Simulation summary

Calculations on the (Mn_Ga–S_N) defect complex in wurtzite gallium nitride (P63mc) (charge 0, spin 5/2, about Cs symmetry, nucleus: Ga with 4 N at 1.91 to 1.96 Å, 3.02 Å from the atom with the most spin, mean of 2 alike) with DD-PBE0 on HSE06 geometries yield a nuclear quadrupole coupling constant (NQCC) of gallium-69 of -8.40 MHz and an atomic spin population (Voronoi partitioning) of 0.011 electrons.
With HSE06 hybrid DFT, we obtain for the (Ca_Ga–Cl_O) defect complex in beta-gallium oxide (charge +1, spin 1/2, on the O site with 3 Ga at a mean 1.91 Å and the Ga site with 6 O at a mean 2.00 Å, about C1 symmetry, nucleus: Ga with 4 O at 1.81 to 1.91 Å, 1.91 Å from the atom with the most spin) a nuclear quadrupole coupling constant (NQCC) of gallium-69 of 31.7 MHz, a quadrupolar asymmetry parameter ηQ of 0.40, an atomic spin population (Voronoi partitioning) of -0.005 electrons, an integrated s spin density inside the atomic PAW sphere of -0.005 electrons, an atomic p spin population ρp (PAW sphere) of -0.009 electrons and a d-projected spin magnetization within the atom's PAW sphere of 0.006 electrons.